Calculated properties

Q: What does PBEsol give for BiTe3 in P4/mmm, No. 123?
A: The ⟨vF⟩ is 11.70 10⁵ m/s, the C11 is 73.03 GPa, the C12 is 76.36 GPa, the C13 is 25.55 GPa, the C33 is 106.2 GPa and the C44 is 2.86 GPa.

Task: estimate the PBEsol result for ReB2 in R-3m, No. 166.
Answer: lowest optical-branch frequency at the BZ center (negative for an imaginary mode) 89.40 1/cm